First-principles data

| Compound | Symmetry | Theory | Result |
|---|---|---|---|
| Rb2TbHoTe4 (rubidium terbium holmium telluride) | P2/m, No. 10 | r2SCAN+rVV10 shifted to the HSE06 gap | refractive index at long wavelengths 2.48; electronic permittivity 6.15; refractive index at 589 nm 2.78; birefringence at long wavelengths 0.154; birefringence at 589 nm 0.282; onset of direct absorption at 1 per μm 2.85 eV |
| CsSbO(OH)4 | P-1, No. 2 | r2SCAN | mean Bader basin volume (Cs) 35.2 Å³; mean Bader basin volume (Sb) 9.0 Å³; mean Bader basin volume (O) 16.7 Å³; mean Bader basin volume (H) 2.0 Å³ |
| Li3Ni2(CO3)4 | P1, No. 1 | r2SCAN+U | hole mass (at 10° from [01−1]) 23 m_e; hole mass (at 19° from the normal to the bc plane) 50 m_e |
| LiFe2I6 (lithium iron iodide) | C2/c, No. 15 | r2SCAN+U+rVV10 | formation energy -0.5 eV/atom |